Simulation summary

r2SCAN gives the (0001) surface of V4GeC2As [P-6m2] (ending in half a plane of As over V) a work function of 5.50 eV.
r2SCAN predicts that the (011) surface of Ca2Pt2ZnAl [Ibam] (ending in Pt over Ca) has a work function of 3.51 eV.
r2SCAN predicts that the (101) surface of Ir5Sn7 [I4mm] (ending in half a plane of Sn over 2 Sn and Ir) has a work function of 4.48 eV.
r2SCAN predicts that Ir2PdSn3Y3(10-10) surface [P-62m] (outermost layer YPdSn, subsurface Sn) has a work function of 3.90 eV.
r²SCAN+rVV10 gives BiGe4Te5(001) surface [Immm] (outermost layer half a plane of BiTe, subsurface Ge) a work function of 4.01 eV.
r2SCAN predicts that the (11-21) surface of Fe2Si [P-62m] (ending in FeSi over 3 Fe) has a work function of 4.67 eV.
r2SCAN gives Ni3PtY4(100) surface [Pm] (outermost layer half a plane of YNi, subsurface YPt) a work function of 3.20 eV.
r2SCAN predicts that Al8Fe4Ho(101) surface [I4/mmm] (outermost layer Al, subsurface Al and Fe2Al2) has a work function of 4.22 eV.
r2SCAN gives Al16Rh7Sc6(110) surface [Fm-3m] (outermost layer Sc2Rh3Al8, subsurface 2 Al) a work function of 4.50 eV.
r2SCAN predicts that B2 RuTa(100) surface [Pm-3m] (outermost layer Ru, subsurface Ta) has a work function of 4.06 eV.
r2SCAN gives the (112) surface of HfTiCu2Si4 [P4mm] (ending in Si over HfSi2) a work function of 4.40 eV.
r2SCAN predicts that ThCr2Si2-type As2BaCo2(001) surface (outermost layer half a plane of Ba, subsurface As) has a work function of 1.55 eV.
r2SCAN predicts that the (001) surface of Y4Pd3Ge [Pmm2] (ending in Y over Pd and Ge) has a work function of 3.18 eV.
r2SCAN gives Rh3Ti4V(001) surface [I4/mmm] (outermost layer 2 Rh, subsurface 2 Ti) a work function of 4.08 eV.
r2SCAN predicts that AgPPd5(100) surface [P4/mmm] (outermost layer half a plane of Pd2Ag, subsurface Pd3P) has a work function of 4.50 eV.
r2SCAN gives Mn2RuSi(111) surface [F-43m] (outermost layer half a plane of Mn, subsurface Mn and Ru) a work function of 3.90 eV.
r2SCAN gives the (131) surface of Ti5MoC6 [C2/m] (ending in Ti5MoC6 over Ti5MoC6) a work function of 4.03 eV.
r2SCAN predicts that IrMgNd4(111) surface [F-43m] (outermost layer 3 Nd, subsurface Mg) has a work function of 2.78 eV.
r2SCAN predicts that NpOs2(111) surface [Fd-3m] (outermost layer Np, subsurface Os) has a work function of 3.47 eV.
r2SCAN predicts that IrSnY(100) surface [Pnma] (outermost layer Y, subsurface Sn) has a work function of 2.84 eV.
r2SCAN predicts that Ta4TiW3(011) surface [Pmmm] (outermost layer half a plane of TiTa, subsurface TaW) has a work function of 3.79 eV.
r2SCAN gives Al3Hf2Pt(01-12) surface [R-3m] (outermost layer half a plane of Al, subsurface Hf) a work function of 4.02 eV.
r2SCAN predicts that orthorhombic CoSe2(110) surface [Pnnm] (outermost layer Se, subsurface Se) has a work function of 5.34 eV.
r2SCAN predicts that GaGeLi(10-10) surface [P63mc] (outermost layer GaGe, subsurface GaGe) has a work function of 5.02 eV.